Task: estimate the PBEsol ΔSCF on r2SCAN+rVV10 geometries result for a Si atom (in a molecule with no bond to the surface; bonded to H and 3 N) of intact adsorbed SiH(NMe2)3 on α-cristobalite SiO2(101) with 4.9 single silanols per nm² (coverage 0.61 per nm²) (remark: not checked against measurements).
Answer: core-level Si 2p3/2 binding-energy shift (relative to Si bonded to H and 3 N in gaseous SiH(NMe2)3) 0.04 eV

Task: estimate the optB88-vdW//r2SCAN+rVV10 result for the reaction [CH3O]* + Ru(tmm)(CO)3 → [CH3O]Ru(tmm)(CO)2* + CO (Ru(tmm)(CO)3 = tricarbonyl(trimethylenemethane)ruthenium) at a full inhibitor layer of trimethoxy(propyl)silane (bound by Si(nPr)(OMe)3 → SiC5H13O2* + CH3O*; 1.7 per nm²) on clean TiN (100) facet (1.78 nm² supercell) (remark: not checked against measurements; from a constrained structure, not a true saddle; its electronic state is in doubt; the constraint may raise the top).
Answer: E_a from the adsorbed state 2.38 eV

Q: What does DD-PBE0 give for Cl on O's site in amorphous In-Ga oxide (In:Ga = 3:1) (remark: a learned potential made the glass; not checked against measurements; some sites trap no further electrons; some of its traps are shallow in r2SCAN, and may ionise in a larger cell)?
A: The standard deviation of the (+1/-1) charge transition level over sites is 0.41 eV.

Task: estimate the optB88-vdW//rev-vdW-DF2 result for the (100) facet of CoSi, Co/Si-terminated, with adsorbed SiH3 (surface cell area 1.17 nm²) (remark: not checked against measurements).
Answer: mean formation energy per adsorbate at 0.9 per nm², against SiH4(g) and H2(g) -1.03 eV, mean formation energy per adsorbate at 1.7 per nm², against SiH4(g) and H2(g) -1.07 eV, mean formation energy per adsorbate at 3.4 per nm², against SiH4(g) and H2(g) -1.08 eV, mean formation energy per adsorbate at 4.3 per nm², against SiH4(g) and H2(g) -1.06 eV, mean formation energy per adsorbate at 5.1 per nm², against SiH4(g) and H2(g) -1.04 eV and mean formation energy per adsorbate at 6.0 per nm², against SiH4(g) and H2(g) -0.87 eV

Task: estimate the r2SCAN+rVV10//rev-vdW-DF2 result for decomposition of surface-bound Ru(cyclo-CCHCHCHCH) to adsorbed Ru and adsorbed cyclo-CCHCHCHCH on ruthenium (10-15) (remark: this method puts whole depositions too far uphill).
Answer: Δ_rE for separately adsorbed species -0.14 eV

Task: estimate the RPBE on r2SCAN geometries result for Cr on Al's site at the antiphase boundary on (110) in NiAl (space group Pm-3m) (with a shift of 1/2[1-11], after sliding sideways from the ideal structure) (remark: not checked against measurements).
Answer: segregation energy at the site closest to the fault plane (negative = bound) -0.077 eV

Q: What does r2SCAN with HSE06 band edges give for Ti(i) in 4H-SiC (space group No. 186) (remark: a lower state may be missing; less sure for a partly filled d or f shell; an unsure finite-size correction; the host's gap may be too narrow)?
A: The (+3/+4) CTL above the VBM is 0.45 eV, the (+3/+4) CTL below the CBM is 2.69 eV, the (+2/+3) CTL above the VBM is 0.85 eV and the (+2/+3) CTL below the CBM is 2.29 eV.

Q: What does r2SCAN+rVV10 give for the reaction GeH4(g) → GeH3* + H* (dissociative adsorption) at the two atoms of one dimer (bare Si and bare Si) on clean Si(001)-(2×1) with a subsurface P atom under the reaction site (2.36 nm² surface cell)?
A: The d(Ge–Si) at the TS (bond formed) is 3.04 Å, the d(H–Si) at the TS (bond formed) is 1.59 Å, the TS bond length of the Ge–H bond that is cleaved is 1.84 Å and the lower bound on the magnitude of the imaginary frequency at the transition state is 265 cm^-1.

Task: estimate the LDA result for anatase TiO2 with 1 Dy for Ti and 1 Ta for Ti in 8 formula units (lowest arrangement found, stress-free, space group Cm, the ideal anatase cell's axes a ≤ b, single domain at 0 K and fixed strain) (remark: the same calculation in r2SCAN+rVV10 missed its lab check; a very soft mode makes the permittivity uncertain along one axis; functionals disagree on whether it's polar; the cell is polar, so this may be a frozen ferroelectric's response).
Answer: isotropic average of the static dielectric tensor 65.9, a-axis static dielectric constant 48.8, static permittivity ε_b 127 and static dielectric constant along c 21.7

Q: What does HSE06 give for Ge(Nb) in B-Nb2O5?
A: The nearest-neighbour distance d_NN of Ge (neighbour: O), charge +1 is 1.77 Å, the Ge displacement from the ideal lattice site, charge state +1 is 0.21 Å, the nearest-neighbour distance d_NN of Ge (neighbour: O), charge 0 is 1.87 Å, the Ge displacement from the ideal lattice site, charge state 0 is 0.25 Å, the nearest-neighbour distance d_NN of Ge (neighbour: O), charge -1 is 1.82 Å and the Ge displacement from the ideal lattice site, charge state -1 is 0.16 Å.

Task: estimate the r2SCAN result for a Ga atom (bonded to 5 O; 3.54 Å from the defect) at interstitial H (charge -1; as a hydroxyl; nearest metals In at 2.8 Å, In at 2.8 Å, In at 2.9 Å, In at 3.0 Å and In at 3.1 Å) in amorphous In-Ga-Zn-O (In:Ga:Zn = 2:1:1) (remark: not checked against measurements; a learned potential made the glass; it may ionize in a larger cell; metals trap two of the electrons, and in HSE06 such forms are almost never as stable as charge +1; includes a lasting rearrangement of the glass; without the cell's charged background, about 0.2 eV higher per unit of positive charge; with the core hole its sign may differ).
Answer: initial-state chemical shift of the Ga 1s binding energy from its mean in the defect-free film 0.14 eV and defect-induced initial-state shift in the Ga 1s binding energy of the same atom 0.14 eV

Task: estimate the HSE06 result for a near-interface O vacancy with added NH, for a-HfO2 on a-In2O3 (at a depth of 2.0 Å in amorphous HfO2 from interface 1) (remark: one site in one model; a lower structure may be missing; the passivant doesn't stay bonded at the defect; includes a wider rearrangement of the stack; not checked against measurements).
Answer: reaction energy of passivation referenced to N2 and H2 molecules (exothermic < 0), Fermi level at amorphous In2O3 mid-gap -0.56 eV and energy change on passivating with NH3 and liberating H2 (negative if exothermic), E_F at mid-gap of amorphous In2O3 0.55 eV

Q: What does r2SCAN give for Ge-substituted GaN (P63mc, Ga-site dopant fraction 6.25%, dopant concentration 2.7×10²¹ cm⁻³) (neutral dopants in a periodic supercell, lattice constants fixed at the undoped r2SCAN values, 3m site symmetry) (remark: not checked against measurements)?
A: The mean bond distance between the germanium atom and its first neighbours is 1.909 Å, the magnitude of the Ge off-centring from the lattice site is 0.00 Å and the avg. NN bond length of the replaced host atom (undoped) is 1.948 Å.

Q: What does r2SCAN+rVV10 give for a freestanding (001)-oriented Hf0.5Zr0.5O2 thin film 8 cation layers thick, cut from the ferroelectric orthorhombic Pca2_1 phase (c as the polar axis, Hf and Zr alternating plane by plane, 1 by 2 supercell of area 53 Å² with 1 O²⁻ shifted to its positive face from its negative face) (remark: not checked against measurements)?
A: The average cation Bader charge in cation layer 1 (counted from the positive polar surface) is 2.58 e, the average cation Bader charge in cation layer 2 (counted from the positive polar surface) is 2.66 e, the average cation Bader charge in cation layer 3 (counted from the positive polar surface) is 2.67 e, the average cation Bader charge in cation layer 4 (counted from the positive polar surface) is 2.67 e, the average cation Bader charge in cation layer 5 (counted from the positive polar surface) is 2.67 e and the average cation Bader charge in cation layer 6 (counted from the positive polar surface) is 2.67 e.

Task: estimate the HSE06 result for S(O) in c-In2O3 (net magnetization 0 μB (q = +4), 1 μB (q = +3), metastable geometry for q = +4) (remark: the same atoms are lower as another defect; one charge is never the lowest (negative U)).
Answer: mass-weighted displacement ΔQ between charge states +4 and +3 7.59 amu^½ Å and largest atomic displacement between the +4 and +3 charge states 0.84 Å

Task: estimate the PBEsol + non-self-consistent spin-orbit coupling on rescaled r2SCAN geometries result for an isolated 0.59 nm thick (001) slab of tetragonal NbAs (space group No. 109) (4 atomic layers thick, inequivalent surfaces, Nb-terminated top covered by an ordered hydrogen overlayer at 8.3 atoms nm⁻², T = 300 K, current ∥ the more conductive in-plane ⟨100⟩ axis) (remark: not checked against measurements; functionals differ widely on its moments).
Answer: Sharvin conductance per unit width with E_F shifted by -0.2 eV 4.20 G₀/nm, Sharvin conductance per unit width with E_F shifted by -0.1 eV 5.14 G₀/nm, Sharvin conductance per unit width with E_F shifted by +0.1 eV 4.16 G₀/nm and Sharvin conductance per unit width with E_F shifted by +0.2 eV 2.75 G₀/nm

Task: estimate the r2SCAN-D4//ωB97X-D3(BJ) result for e + AlH3(OH2) → H + AlH2(OH2)+ + 2e (dissociative ionization, gas phase) (remark: not checked against measurements).
Answer: minimum energy thermochemically required for the reaction at 0 K 9.30 eV

Q: What does CCSD(T)//PBE0-D3(BJ) give for the gas-phase reaction Cd(OiPr)2 → Cd(OH)(OiPr) + propene (remark: not checked against measurements)?
A: The one-step activation enthalpy at 298 K is 249.8 kJ mol⁻¹.

Q: What does scalar-relativistic MP2 give for the hydrogen–lead neutral-atom pair in isolation (lowest-lying state found, measured from the free-atom dissociation limit) (remark: not checked against measurements; lacks spin-orbit coupling, which matters here)?
A: The interatomic potential at 0.45 Å is 199.3 eV, the interatomic potential at 0.5 Å is 146.8 eV, the interatomic potential at 0.6 Å is 83.37 eV, the interatomic potential at 0.7 Å is 49.66 eV, the interatomic potential at 0.8 Å is 30.48 eV and the interatomic potential at 0.9 Å is 18.75 eV.

Q: What does r2SCAN give for an O atom (bonded to 1 In and 3 Zn; 3.08 Å from the defect) at interstitial H (charge -1; as H on metal; nearest metals Ga at 1.6 Å, Zn at 3.0 Å, In at 3.0 Å, Zn at 3.1 Å and Ga at 3.2 Å) in a-InGaZnO4 (cooling rate 270 K/ps) (remark: such values missed their lab check; a learned potential made the glass; usually not the lowest form at this charge; includes a lasting rearrangement of the glass)?
A: The ¹⁷O quadrupole coupling constant (C_Q) is 1.97 MHz and the electric field gradient asymmetry parameter is 0.78.

Q: What does transition-state theory on rev-vdW-DF2//r2SCAN+rVV10 give for the reaction SiMe3(NMe2) → C5H14NSi* + H* (by C-H scission, with the H going to the surface's Cl; SiMe3(NMe2) = (dimethylamino)trimethylsilane) on Cu(100), with half a layer of Cl in fourfold hollows (c(2×2)) (1.01 nm² slab cell, gas phase at 10 Pa) (remark: this method missed its lab check on sticking probabilities; a by-product's leaving isn't counted; the product can fall back, so it assumes a further step that takes 1 s; with estimated vibrations)?
A: The log10 of net reaction events per site per second at 150 °C, disregarding competing reactions is -21.2, the log10 of net reaction events per site per second at 250 °C, disregarding competing reactions is -19.8, the log10 of net reaction events per site per second at 350 °C, disregarding competing reactions is -18.8 and the log10 of net reaction events per site per second at 450 °C, disregarding competing reactions is -18.1.

Task: estimate the r2SCAN result for an In atom (bonded to 6 O; to 5 O without the defect; 3.77 Å from the defect) at interstitial H (charge +1; as a hydroxyl; nearest metals In at 2.6 Å, In at 2.7 Å, Ga at 2.9 Å, In at 3.0 Å and Ga at 3.1 Å) in amorphous In-Ga-Zn-O (In:Ga:Zn = 3:1:2) (remark: not checked against measurements; a learned potential made the glass; without the cell's charged background, about 0.2 eV higher per unit of positive charge; with the core hole its sign may differ).
Answer: initial-state chemical shift of the In 1s binding energy from its mean in the defect-free film 0.26 eV and defect-induced initial-state shift in the In 1s binding energy of the same atom -0.05 eV

Q: What does optB88-vdW//r2SCAN+rVV10 give for (diethylamino)trimethylsilane adsorbed on Mo(110) (clean surface) (1.12 nm² supercell) (remark: not checked against measurements)?
A: The energy of molecular adsorption, with negative values meaning bound is -1.03 eV.

Task: estimate the CCSD(T)//PBE0-D3(BJ) result for the gas-phase reaction GeMe3(NH2) → GeMe3 + NH2 (remark: not checked against measurements).
Answer: reaction enthalpy for bond cleavage at 298 K 373.7 kJ mol⁻¹

Q: What does PBE0-D3(BJ)//ωB97X-D3(BJ) give for the gas-phase DEA reaction TeBr3 + e⁻ → TeBr2⁻ + Br (remark: not checked against measurements)?
A: The minimum energy thermochemically required for the reaction at 0 K is -1.45 eV.

Task: estimate the PBE0-D3(BJ)/SMD//B3LYP-D4 result for the aqueous cleavage of the Si-Ge bond of SiF3-GeH3 (a cluster model of SiGe) by HF2⁻ (3 further explicit waters, etchant at 1 mol/L, associative path) (remark: this method missed its lab check).
Answer: Gibbs free energy of intermediate 3 (bond cleaved, new group on the central atom) relative to the separated reactants at 25 °C 4.6 kJ mol⁻¹ and G_rel of the 4th TS (2 hydrogen transfers, 25 °C, zero at separated reactants) 6.2 kJ mol⁻¹

Q: What does r2SCAN with a full core hole give for an O atom (neighbours Zn at 2.00 Å (which has 5 O), Ga at 2.00 Å (5 O), Zn at 2.01 Å (4 O), Zn at 2.04 Å (5 O)) in amorphous In-Ga-Zn-O (In:Ga:Zn = 1:3:2) (defect-free cell from quench 4, reconstructed into a lower-energy geometry, 1 eV spectral smearing, energy scale anchored to the experimental peak of ZnO) (remark: not checked against measurements; a learned potential made the glass)?
A: The O K-edge XAS peak cross-section (1st of 4 peaks) is 0.99 Mb, the oxygen K-edge photoabsorption cross section at peak 2 of 4 is 0.80 Mb, the absolute height of the 3rd of 4 oxygen K-edge absorption peaks is 0.97 Mb and the peak absorption cross section σ_peak at the oxygen K edge (4th peak out of 4) is 0.31 Mb.

Q: What does TASK on r2SCAN geometries give for InGaZnO4 (R3m) with [Sn_Ga] = 4.9×10²⁰ cm⁻³ (4% of all Ga sites) (crystalline, Ga and Zn in distinct layers, ordered neutral dopants, lattice constants fixed at pristine r2SCAN values, SOC neglected) (remark: the same calculation in HSE06 missed its lab check)?
A: The calculated dopant-induced band-gap change ΔE_g between host-derived band edges is -0.103 eV.

Q: What does r2SCAN give for Au migration by the vacancy mechanism in α-Ti (space group P63/mmc) (path: the lowest for long-range travel within one plane, on Ti's site, paired with a vacancy of Ti)?
A: The migration barrier is 0.97 eV.

Q: What does harmonic transition-state theory on optB88-vdW//rev-vdW-DF2 give for CH3C(CH2)N* → CH3CN* + CH2* on Si-terminated CoSi2(111) (remark: the same calculation in rev-vdW-DF2 missed its lab check on barriers)?
A: The log10 of the forward rate coefficient in s⁻¹ at 200 °C is -4.2, the log10 of the forward rate coefficient in s⁻¹ at 300 °C is -1.2, the log10 of the forward rate coefficient in s⁻¹ at 400 °C is 1.0 and the log10 of the backward rate constant in site⁻¹ s⁻¹ at 300 °C and unit coverages is 5.0.

Task: estimate the B2GP-PLYP-D3(BJ)//ωB97X-D3(BJ) result for the gas-phase dissociative electron attachment e⁻ + RuCp2 → RuCp + Cp⁻ (remark: not checked against measurements).
Answer: minimum energy thermochemically required for the reaction at 0 K 4.46 eV

Task: estimate the PBEsol result for interstitial O in a heterostructure of monoclinic HfO2(010) between TiN(001) electrodes carrying 7.5 extra O per square nanometre (interface 1, outermost electrode plane, sheet density 9.4×10¹³ cm⁻²) (remark: one site in one model; the defect moves or rebonds away from this site).
Answer: Bader partial charge of O -1.23 e